First-principles data

| crystal | case | functional | remark | result |
|---|---|---|---|---|
| an O vacancy near the interface of HfO2/SiO2 on Si(110) | 0.6 Å into the amorphous SiO2 from interface 2, the first interface of SiO2 with HfO2, at a site bonded to 2 Hf + 1 Si | TASK | one site in one model; one charge is only metastable; not converged with the cell's size; the same calculation in HSE06 missed its lab check | energy of the +2/+1 charge transition level above the valence-band maximum of silicon 1.16 eV |
| H interstitial near the Si(111) interface with SiO₂ | amorphous SiO₂ layer, 0.1 Å away from interface 2, bonded to 2 silicon atom(s) when the charge is +1 and 1 when it is -1 | TASK | one site in one model; a metastable level in HSE06; the same calculation in HSE06 missed its lab check | energy of the +1/0 charge transition level above the valence-band maximum of silicon 0.70 eV; energy of the 0/-1 charge transition level above the valence-band maximum of silicon 0.61 eV |
| an O vacancy with added NH near the interface of Si4O5N2 on Si(001) | 0.3 Å into the amorphous Si4O5N2 from interface 1 | DFT-r2SCAN | one site in one model; one charge is only metastable; the passivant doesn't stay bonded at the defect; its rebonding leaves an atom further out short of a bond; the same calculation in HSE06 missed its lab check | energy of the 0/-2 charge transition level above the valence-band maximum of silicon 2.06 eV; energy of the -1/-2 charge transition level above the valence-band maximum of silicon 0.81 eV |
| a Si dangling bond (backed by two Si and one O) near the interface of ZrO2/SiO2 on Si(001) | 0.6 Å into the Si from interface 1, the upper (001) face of Si against SiO2 | TASK | one site in one model; one charge is only metastable; the same calculation in HSE06 failed its lab check | energy of the 0/-1 charge transition level above the valence-band maximum of silicon 1.27 eV |
| interstitial H near the interface of Si3N4 on Si(001) | 0.5 Å into the Si from interface 1, bonded to 1 N at charge +1, bonded to 2 Si at charge -1 | DFT-r2SCAN | one site in one model; one charge is only metastable; the same calculation in HSE06 missed its lab check | energy of the +1/-1 charge transition level above the valence-band maximum of silicon 0.90 eV |
| near-interface Si dangling bond (back bonds: 2 Si, 1 O) in an Al₂O₃/SiO₂/Si(001) stack | bottom interface Si(001)/SiO₂, no. 4, 0.5 Å on the Si side | DFT-r2SCAN | one site in one model; the same calculation in HSE06 failed its lab check | energy of the +1/0 charge transition level above the valence-band maximum of silicon 0.14 eV |
| O vacancy near the interface of Hf₀.₅Zr₀.₅O₂/SiO₂ on Si(001) | 0.8 Å into the amorphous SiO2 from interface 3, the second interface of SiO2 with Hf0.5Zr0.5O2, at a site bonded to 1 Hf + 1 Si + 1 Zr | HISS | one site in one model; a metastable level in HSE06; not converged with the cell's size; the same calculation in HSE06 missed its lab check | energy of the +2/+1 charge transition level above the valence-band maximum of silicon 0.56 eV |
| a Si dangling bond (backed by three Si) with N in place of the Si near the interface of HfO2 on Si(001) | 0.7 Å into the Si from interface 2, the lower (001) face of Si against HfO2 | DFT-r2SCAN | one site in one model; a metastable level in HSE06; its depth differs with its charge; the same calculation in HSE06 missed its lab check | energy of the -1/-2 charge transition level above the valence-band maximum of silicon 0.60 eV |
| nitrogen vacancy near the Si₂N₂O/Si(001) interface | 3.2 Å deep in the a-Si₂N₂O layer measured from interface 2, bonded to 3 Si | DFT-HSE06 | one site in one model; this method missed its lab check | energy of the +1/-1 charge transition level above the valence-band maximum of silicon 1.08 eV; EC − Et (+1/-1, Si) 0.04 eV; thermodynamic charge-state transition energy (+1/-1) measured from the valence band top of amorphous Si₂N₂O 2.75 eV; thermodynamic transition level (+1/-1), energy below the conduction band minimum of amorphous Si₂N₂O 2.26 eV |
| an O vacancy near the interface of Al2O3 on Si(001) | 4.3 Å into the amorphous Al2O3 from interface 1, the upper (001) face of Si against Al2O3, at a site bonded to 3 Al | TASK | one site in one model; a metastable level in HSE06; includes a wider rearrangement of the stack; an unsure charge correction; the same calculation in HSE06 missed its lab check | energy of the +1/0 charge transition level above the valence-band maximum of silicon 0.81 eV |
| Ge vacancy close to the interface of a Si₀.₇₅Ge₀.₂₅ epilayer pseudomorphically strained to Si(001) | 4.9 Å deep in Si₀.₇₅Ge₀.₂₅ from interface 1, site coordinated by 1 Ge and 3 Si | DFT-HSE06 | one site in one model; this method missed its lab check | energy of the -1/-2 charge transition level above the valence-band maximum of silicon 0.98 eV; EC − Et (-1/-2, Si) 0.15 eV |